HSE06-D3(BJ)//r2SCAN+rVV10 gives the reaction GeCl2(g) + H* → GeHCl2* (insertion in a surface bond) at a surface Si atom on hydrogen-covered Si(001) with a (2×1) reconstruction (2.36 nm² cell) (remark: its k-points omit Γ, so the gap may be too wide) a theoretical thin-slab band gap including surface states before the reaction of 2.41 eV, a top of the slab's occupied states referenced to vacuum before the step of -5.62 eV, a pre-reaction slab LUMO (vs. vacuum) of -3.21 eV, a theoretical E_gap (thin slab, incl. surface states, TS) of 2.02 eV and a theoretical thin-slab band gap including surface states with the products adsorbed of 2.41 eV.

HSE06-D3(BJ)//r2SCAN+rVV10 predicts that the etch step (*O)3SiF + H2(g) → (*O)2SiHF + *OH (H2 breaking the Si-O back bond) on α-cristobalite SiO2(101) surface with 4.9 single silanols/nm² (1.63 nm² cell) has a theoretical band gap of the thin slab before the reaction step, including surface states of 7.75 eV, a highest occupied orbital energy of the initial slab on the absolute vacuum scale of -9.15 eV, an E_LUMO (slab, before reaction, vs. vacuum) of -1.40 eV, a theoretical electronic gap of the thin slab model at the TS geometry, counting surface states of 7.75 eV and a theoretical band gap of the thin slab with adsorbed products, including surface states of 7.69 eV.